Simulation summary

Crystal, Symmetry, System, Theory, Remark, Result
regular As–As bond with an extra H near the interface of As-terminated In0.5Ga0.5As(001) capped by Al2O3, -, "1.2 Å from interface 2 on the In0.5Ga0.5As side, bottom As-terminated In0.5Ga0.5As(001) surface in contact with Al2O3", HSE06 hybrid DFT, one site in one model; a lower state of another sort isn't counted; the passivant doesn't stay bonded at the defect; not checked against measurements, binding energy (positive if bound) relative to a free H atom (Fermi level at the VBM of In0.5Ga0.5As) 3.00 eV; binding energy (positive if bound) relative to a free H atom (Fermi level at mid-gap of In0.5Ga0.5As) 2.74 eV; binding energy (positive if bound) relative to a free H atom (Fermi level at the CBM of In0.5Ga0.5As) 2.48 eV
EtSH adsorbed on bare 4H-SiC(11-20), -, "coverage 0.93 per nm², reacted: split into C2H5S (on Si) and H (on C), 1 S-H bond opened", r2SCAN+rVV10, this method missed its lab check; other products may be lower, reactive adsorption energy from the gas (negative if exothermic) -3.20 eV
decomposition of adsorbed C6H6 to an adsorbed CCHCHCHCHCH ring and an adsorbed hydrogen atom on Pt(111), -, -, r2SCAN+rVV10//rev-vdW-DF2, not checked against measurements, reaction energy (each species adsorbed separately) 0.77 eV
initially clean Ru(10-10) after adsorption of 1.1 I atoms per nm², -, simulation cell with a 0.92 nm² cross-section parallel to the surface, r2SCAN+rVV10, r2SCAN+rVV10's magnetism here may be an artefact, mean Bader charge before the modification (surface Ru bonded to 1 I of the added atoms) -0.04 e; mean Bader charge after the modification (surface Ru bonded to 1 I of the added atoms) 0.02 e; mean length of the intact back bonds to Ru before the modification (surface Ru bonded to 1 I of the added atoms) 2.627 Å; mean length of the intact back bonds to Ru after the modification (surface Ru bonded to 1 I of the added atoms) 2.647 Å
bimolecular gas-phase exchange VOCl3 + SiH2Cl2 → VH(O)Cl2 + SiHCl3, -, -, transition-state theory with Eckart tunneling on ωB97M-V//ωB97X-D3(BJ), not checked against measurements, "log10 of the reaction probability per collision (100 °C, high-pressure limit) -19.7; log10 of the reaction probability per collision (200 °C, high-pressure limit) -16.8; log10 of the reaction probability per collision (300 °C, high-pressure limit) -14.8; log10 of the reaction probability per collision (400 °C, high-pressure limit) -13.5"
a shorted capacitor of wurtzite Al0.75Y0.25N (0001) between Hf(0001) electrodes, -, "8 cation planes thick, ordered alloy with zigzag chains of the rarer cation, hcp Hf strained to fit the film, single domain", LDA on r2SCAN+rVV10 geometries, the same calculation in r2SCAN+rVV10 missed its lab check; the electrode is strained by up to 5.0%; an interface reacted; a band edge may be pinned at the Fermi level; includes any change in the interface's bonding, change in the electron barrier on polarization switching (pointing away from the electrode minus toward it) -0.55 eV
reaction MoCp2* + O* → Mo(cyclo[CCHCHCHCH])(Cp)* + OH* on Mo(111), -, -, harmonic transition-state theory on rev-vdW-DF2, "this method missed its lab check on barriers; an adsorbate's ring lies on the surface, and has nearly left its metal", "log10 of the backward rate constant in s⁻¹ (300 °C, per site at unit coverages) 6.6"
an extra S atom in amorphous TaN, -, "in one cell, at the most stable site, with nearby atoms Ta 2.45, Ta 2.50, Ta 2.55, Ta 2.61, N 2.67, Ta 2.69, N 2.73, Ta 3.06 Å away", r2SCAN meta-GGA, "a most stable site has a host atom moved to another place, and a lower one may have been missed; a learned potential made the glass", Bader charge of S -1.12 e; rough partial volume of S 14.4 Å³; largest displacement of a host atom (one of N) 3.52 Å
GeSe2 with an amorphous structure, -, "reaction Ge-Se + H2S → Ge-SH + H-Se of one molecule with one Ge-Se bond, arithmetic mean across 3 typical bonds", rev-vdW-DF2 on r2SCAN+rVV10 geometries, the same calculation in r2SCAN+rVV10 missed its lab check on reaction energies; a learned potential made the glass; at some sites it includes a lasting rearrangement of the glass, "reaction energy (from the free gas and the empty glass, negative if favourable) 0.43 eV"
reaction Ir(MeCp)(chd)* → Ir(MeCp)* + chd* on Ir(111) precovered with 5.6 CO per nm², -, "1.61 nm² cell, chd: 1,3-cyclohexadiene", harmonic transition-state theory on optB88-vdW//rev-vdW-DF2, "the same calculation in rev-vdW-DF2 missed its lab check on clean surfaces' barriers; includes a transfer of charge that depends on the cell, and is probably overstated; DFT didn't follow the whole path; may be too fast, as any rise to the separated fragments isn't counted", log10 of the forward rate constant in s⁻¹ (200 °C) 3.7; log10 of the forward rate constant in s⁻¹ (300 °C) 5.2; log10 of the forward rate constant in s⁻¹ (400 °C) 6.2
5-atom Ir cluster on the bare m-WO3(001) surface, -, most stable horizontal arrangement, r2SCAN+rVV10, the flat form isn't level, shortest Ir-Ir distance within the cluster 2.34 Å; shortest distance to a surface O atom 1.93 Å; net Bader charge on the cluster 1.58 e; net Hirshfeld spin moment on the cluster 2.6 μB; adhesion energy against the free cluster frozen in this shape (positive if bound) 6.84 eV
clean AlN(10-10), -, "reaction Ga(C2H5)3(g) → Ga(C2H5)2* + C2H5* (dissociative adsorption; Ga(C2H5)2 goes to the N atom and C2H5 to the Al atom) at two top atoms that face each other across a trough (bare Al and bare N), 1.23 nm² cell", r2SCAN+rVV10, -, length of the new Ga-N bond in the product 1.97 Å; length of the new C-Al bond in the product 2.01 Å
HF + W(O)2(OH)(NHW(O)2(OH)) → W(O)2(OH)(NH2) + W(O)2F(OH) (in water), -, "non-ionized species at 1 mol·L⁻¹ in pure water, solvent not modeled explicitly", PBE0-D3(BJ)/SMD//B3LYP-D4, checked against only a few measurements; the continuum hydrates HF too weakly, Gibbs energy of reaction at 25 °C -59.5 kJ/mol
(0001)-oriented β-Si3N4 with 6.0 NH2 and 6.0 NH surface species per nm², -, "band of the scissor of NH2 bonded to Si (one mode per cell) at the reacting site after the step N-HfCl2(NH2)* + NH3 → N-HfCl(NH2)2* + HCl (earlier: HfCl4 binds at N-H and loses Cl as HCl, then NH3 replaces the grafted group's Cl with NH2, releasing HCl), cell covering 1.5 square nanometres", DFT (PBEsol), such values missed their lab check in r2SCAN+rVV10; the product may have lower forms, harmonic wavenumber 1542 cm-1
amorphous SiO2 with 4.1 OH groups/nm², -, "Cl atom (in a molecule with no bond to the surface; bonded to Si; one of 2 alike) of intact adsorbed SiMe2Cl2, adsorbed at an areal density of 0.69/nm²", HSE06 ΔSCF on r2SCAN+rVV10 geometries, "not checked against measurements; one small patch, and a learned potential made the glass; the surface is metastable, as it has a lower form", core-level Cl 2p3/2 binding-energy shift (relative to Cl bonded to Si in gaseous SiMe2Cl2) -0.36 eV
sinoite (disilicon dinitride oxide), -, "B–N complex (BSi–NO), lowest-energy structure taken separately for each charge", r2SCAN meta-GGA, the supercell may bias an open shell's anisotropy; not checked against measurements, "lowest principal value of the elastic dipole (positive if it expands the crystal) (charge -1, Fermi level at the valence band top) -3.9 eV; middle principal value of the elastic dipole (positive if it expands the crystal) (charge -1, Fermi level at the valence band top) -2.8 eV; highest principal value of the elastic dipole (positive if it expands the crystal) (charge -1, Fermi level at the valence band top) -0.6 eV"
perovskite BaTiO3 with 4 Sr for Ba and 4 Zr for Ti in 8 formula units, -, "one quasi-random cell, stress-free", HSE06 on r2SCAN+rVV10 geometries, not checked against measurements, energy relative to 0.5 perovskite BaTiO3 + 0.5 perovskite SrZrO3 36.7 meV per formula unit
"Sc- and V-codoped o-HfO2 (Pca2₁), Sc at 6.25% and V at 6.25% of the cation sublattice", -, "0 GPa, Hf28Sc2V2O64 quasirandom supercell, single configuration, single domain, 1-axis on the long axis, 3-axis on the polarization vector as defined from cubic fluorite", r2SCAN+rVV10, -, clamped-ion piezoelectric constant e33 0.60 C/m²; internal-strain part of the piezoelectric constant e33 -3.07 C/m²; clamped-ion elastic constant C33 455 GPa
Al3Pt2, "P-3m1, trigonal", "free-standing 2.08 nm thick (0001) film, 20-atomic-layer slab, Al-terminated on both sides, unrelaxed spacing of 0.97 Å to the subsurface Pt layer", PBEsol + non-self-consistent spin-orbit coupling on rescaled r2SCAN geometries, -, density of states at the Fermi level 0.197 states/(eV atom)
CdTe, F-43m, "in shear on (001) along [110], other stresses relaxed", DFT (PBEsol), -, true shear stress (at 1.4% shear strain) 0.28 GPa; true shear stress (at 3.5% shear strain) 0.69 GPa; true shear stress (at 7% shear strain) 1.39 GPa; true shear stress (at 10.5% shear strain) 2.03 GPa; true shear stress (at 14% shear strain) 2.65 GPa; true shear stress (at 17.5% shear strain) 3.19 GPa
near-interface V_Ga-3H complex at Al2SiO5 on GaN(0001), -, "Ga-face GaN(0001)/Al2SiO5, interface no. 1, 3.5 Å on the GaN side", r2SCAN meta-GGA, one site in one model; not checked against measurements, binding energy (positive if bound) relative to 3 separate atoms of interstitial H 5.1 Å into the GaN (Fermi level at the CBM of GaN) 10.03 eV
the reaction H2* → 2 H* on Al/Ni-terminated NiAl(110) precovered with 4.3 N(CH3)2 per nm², -, 0.94 nm² cell, optB88-vdW//rev-vdW-DF2, not checked against measurements, reaction energy (each species adsorbed separately) -0.64 eV
bare Ni(111), -, "ordered monolayer of the sulfonic acid C6H6O3S (R-SO3H → RSO3* + ½ H2, R = phenyl)", rev-vdW-DF2, this kind of calculation missed its lab check, "packing density with the lowest energy per molecule (out of 3.21, 3.85 and 4.81) 3.21 molecules/nm²"
2×1-reconstructed Ge(100) with each dimer atom terminated by one H, -, "reaction Ge-H* + AlCl3 → Ge-AlCl2* + HCl (ligand exchange on a hydrogen-ended surface), cell cross-section 1.28 nm² parallel to the surface", transition-state theory on HSE06-D3(BJ)//r2SCAN+rVV10, not checked against measurements; a higher saddle may lie on the way; other bonds change too; the products lie above the transition state, "log10 of the rate of crossing the barrier in s⁻¹ (from the gas at 1 Torr, per free site, 200 °C) -1.4; log10 of the rate of crossing the barrier in s⁻¹ (from the gas at 1 Torr, per free site, 300 °C) -0.8; log10 of the rate of crossing the barrier in s⁻¹ (from the gas at 1 Torr, per free site, 400 °C) -0.3; log10 of the rate constant of crossing the barrier in s⁻¹ (from the adsorbed state, 100 °C) -4.3; log10 of the rate constant of crossing the barrier in s⁻¹ (from the adsorbed state, 200 °C) -0.6; log10 of the rate constant of crossing the barrier in s⁻¹ (from the adsorbed state, 300 °C) 1.8"